Calculated properties

bare Mo(110), surface Mo atom (bonded to 10 Mo, and to 2 Cl of the adsorbate; 0.1 Å above the adsorbate-free surface's top heavy atom) beside reacted SiCl2 (split into Si (on Mo) and 2 × Cl (on Mo)), coverage 0.89 per nm² / r²SCAN on r²SCAN+rVV10 geometries (remark: other products may be lower) / Bader effective charge of molybdenum in the ground state: 0.26 e / QTAIM charge of Mo in the presence of the core hole, including the hole's charge: -0.16 e